Simulation summary

Sc3Rh2Pt (space group P4/mmm) was studied in v2-sregTM, where its calculated band gap equals 0.00 eV.

Cu2SnBi (space group P3m1) was studied in PET-OMat-S (machine-learned potential), where its V/N equals 20.6 A^3/atom.

Within PBEsol, WFe3Ni4 (space group I4/mmm) (under an applied pressure of 4 GPa) is found to have a V/N of 10.9 A^3/atom.

Within PBEsol, InAl2Sb3 (space group Imm2) (under +2.25% shear between [010] and [100]) (remark: without LO-TO splitting) is found to have a top zone-centre optical mode of 307 cm-1.

Within PET-OMAD-S (machine-learned potential), BaIrRh2In4 (space group R-3m) (under biaxial strain of +3% in the (11-20) plane) is found to have a V/N of 22.9 A^3/atom.

FeN3O3Br (space group P6_3mc) (under an applied pressure of 3 GPa) was studied in HSE06+D3, where its calculated band gap equals 2.35 eV.

Within HSE06+D3(BJ), C10H10Br2N2 (space group P-1) (under an applied pressure of 1 GPa) (remark: doubtful) is found to have a hole eff. mass (directional harmonic avg.) of 3.994 m_e.

Within LDA, NaIrS2 (space group P-3m1) is found to have a heat of formation of -0.85 eV/atom.